YTaSn (P4/nmm)
functional: DFT (r2SCAN)
Y 4d PDOS per atom integrated over occupied states: 2.1
barycentre of the filled part of the Y 4d band referenced to the Fermi energy: -1.88 eV
Ta 5d PDOS per atom integrated over occupied states: 4.0
barycentre of the filled part of the Ta 5d band referenced to the Fermi energy: -1.76 eV
Sn 5s PDOS per atom integrated over occupied states: 1.3
barycentre of the filled part of the Sn 5s band referenced to the Fermi energy: -7.99 eV

SnV$_{2}$(P$_{2}$O$_{7}$)$_{2}$ (P1, No. 1)
functional: r2SCAN+U
Sn 5s PDOS per atom integrated over occupied states: 1.9
centre of gravity of the occupied Sn 5s states with respect to the top of the valence band: -4.73 eV
Sn 5p PDOS per atom integrated over occupied states: 0.8
centre of gravity of the occupied Sn 5p states with respect to the top of the valence band: -5.29 eV
V 3d PDOS per atom integrated over occupied states: 3.0
centre of gravity of the occupied V 3d states with respect to the top of the valence band: -2.40 eV